{"compound": "yttrium lutetium tantalum oxide YLuTa2O8", "space_group": "P2", "system": "neutral Li interstitial defect, 24-atom cell", "method": "optB88-vdW", "total spin magnetic moment of the cell [Bohr magnetons]": 0.994, "max. atomic spin moment m_s [Bohr magnetons]": 0.341}
{"compound": "γ-Sn3N4", "system": "neutral N-site vacancy, 28-atom cell", "method": "DFT-HSE06", "remark": "doubtful", "total spin magnetic moment of the cell [Bohr magnetons]": 0.000, "max. atomic spin moment m_s [Bohr magnetons]": 0.000}
{"compound": "MgZnSi2O6", "space_group": "R3", "system": "Si-site Ga (site 2 of 2), 25% Ga", "method": "PW91", "total spin magnetic moment of the cell [Bohr magnetons]": 1, "max. atomic spin moment m_s [Bohr magnetons]": 0.091}
{"compound": "ordered Zr0.25Ti0.75O2", "space_group": "C222", "system": "Ti-site Ta (site 2 of 2), 16.7% Ta", "method": "PBEsol0", "remark": "doubtful", "total spin magnetic moment of the cell [Bohr magnetons]": 0.333, "max. atomic spin moment m_s [Bohr magnetons]": 0.143}
{"compound": "calcium magnesium arsenide CaMg2As2", "space_group": "P-3m1", "system": "neutral H interstitial defect, 30-atom cell", "method": "DFT-PBE", "remark": "doubtful: the moment doesn't fit the electron count, so bands are partly filled on this k-mesh", "total spin magnetic moment of the cell [Bohr magnetons]": 0.892, "max. atomic spin moment m_s [Bohr magnetons]": 0.099}
{"compound": "ordered Ga0.5Al1.5O3", "space_group": "R3", "system": "Al-site Sn (site 2 of 3), 16.7% Sn", "method": "r2SCAN+D3(BJ)", "remark": "doubtful", "total spin magnetic moment of the cell [Bohr magnetons]": 0.440, "max. atomic spin moment m_s [Bohr magnetons]": 0.163}
{"compound": "strontium tin nitride SrSnN2", "space_group": "P4/nmm", "system": "Sn-site Bi, 1 in 8", "method": "mBJ", "remark": "doubtful", "total spin magnetic moment of the cell [Bohr magnetons]": 0.252, "max. atomic spin moment m_s [Bohr magnetons]": 0.069}
{"compound": "indium gallium aluminum nitride In2GaAl3N6", "space_group": "Cm", "system": "neutral N-site vacancy (next to 3 Al and 1 Ga), 36-atom cell", "method": "DFT-PBEsol", "remark": "doubtful", "total spin magnetic moment of the cell [Bohr magnetons]": 0.315, "max. atomic spin moment m_s [Bohr magnetons]": 0.017}
{"compound": "ordered Mg0.5Zn0.5O", "space_group": "P3m1", "system": "Zn-site Ag (site 1 of 2), 1 in 8", "method": "DFT-PBE", "total spin magnetic moment of the cell [Bohr magnetons]": 1, "max. atomic spin moment m_s [Bohr magnetons]": 0.302}
{"compound": "ordered In0.4Al0.6As", "space_group": "Cm", "system": "neutral In-site vacancy, 30-atom cell", "method": "revTPSS", "remark": "doubtful: the moment doesn't fit the electron count, so bands are partly filled on this k-mesh", "total spin magnetic moment of the cell [Bohr magnetons]": 0.512, "max. atomic spin moment m_s [Bohr magnetons]": 0.106}
{"compound": "Sb2Se3", "space_group": "Pnma", "system": "Sb-site Ti (6-fold site), 6.25% Ti", "method": "PBE+D3(BJ)", "total spin magnetic moment of the cell [Bohr magnetons]": 0.998, "max. atomic spin moment m_s [Bohr magnetons]": 0.664}
{"compound": "CsKAs2F12", "space_group": "P-1", "system": "As-site Si, 16.7% Si", "method": "DFT-PBEsol", "total spin magnetic moment of the cell [Bohr magnetons]": 1, "max. atomic spin moment m_s [Bohr magnetons]": 0.156}